compound & space group & system & method & result \\
\hline
Ba$_{2}$Pd$_{6}$SiAs(11$\bar{2}$0) surface & R$\bar{3}$m & 10.0 Å film & r²SCAN+SOC & density of states within about 0.2 eV of the Fermi level 0.282 states/eV per atom \\
Y$_{2}$PdGa$_{2}$(010) surface & C2/m & 6.4 Å film & BEEF-vdW & density of states within about 0.2 eV of the Fermi level 0.977 states/eV per atom \\
CaPd2Sb & Pnma & (110) surface, 7.8 Å film & r²SCAN+SOC & density of states within about 0.2 eV of the Fermi level 0.550 states/eV per atom \\
ZrMnPt$_{2}$ & I$\bar{4}$m2 & - & PBEsol & density of states within about 0.2 eV of the Fermi level 0.472 states/eV per atom; mean Fermi velocity 4.282 10⁵ m/s; spin polarisation near the Fermi level -44.76 %; shear modulus (Hill average) 78.27 GPa; Young's modulus (Hill average) 207.5 GPa; elastic constant C11 280.1 GPa \\
ScInO & R$\bar{3}$m & - & r²SCAN-L & density of states within about 0.2 eV of the Fermi level 0.347 states/eV per atom \\
Sc$_{5}$Co$_{4}$Pd & P4/mmm & - & EV93 & density of states within about 0.2 eV of the Fermi level 0.620 states/eV per atom \\
Hf$_{2}$CuGe$_{2}$(100) surface & C2/m & 8.9 Å film & r²SCAN+SOC & density of states within about 0.2 eV of the Fermi level 0.540 states/eV per atom \\
In$_{2}$TeSe(11$\bar{2}$0) surface & R$\bar{3}$m & 4.2 Å film & GAM & density of states within about 0.2 eV of the Fermi level 0.515 states/eV per atom \\
Ta$_{3}$NbP$_{4}$(100) surface & Imm2 & 4.9 Å film & HSEsol & density of states within about 0.2 eV of the Fermi level 0.603 states/eV per atom \\
SrPd$_{2}$Sb$_{2}$ & P4/nmm & - & LDA & density of states within about 0.2 eV of the Fermi level 0.475 states/eV per atom \\
BaPd$_{2}$Al$_{5}$ & Immm & - & BEEF-vdW & density of states within about 0.2 eV of the Fermi level 0.336 states/eV per atom \\
MgY$_{3}$N(10$\bar{1}$0) surface & R$\bar{3}$c & 7.9 Å film & HSE06 & density of states within about 0.2 eV of the Fermi level 0.619 states/eV per atom \\
Ag$_{2}$Cu$_{5}$(10$\bar{1}$1) surface & R$\bar{3}$m & 11.5 Å film & r²SCAN+SOC & density of states within about 0.2 eV of the Fermi level 0.295 states/eV per atom \\
Zr3Pt2PdZn3 & P-62m & (10-10) surface, 18.6 Å film & HSE06 & density of states within about 0.2 eV of the Fermi level 0.500 states/eV per atom \\
Ca$_{2}$MgCu$_{4}$(101) surface & I4/mcm & 15.0 Å film & WC & density of states within about 0.2 eV of the Fermi level 0.456 states/eV per atom \\
LaRu$_{2}$NiGa$_{4}$(10$\bar{1}$0) surface & R$\bar{3}$m & 6.0 Å film & r²SCAN+rVV10 & density of states within about 0.2 eV of the Fermi level 0.612 states/eV per atom \\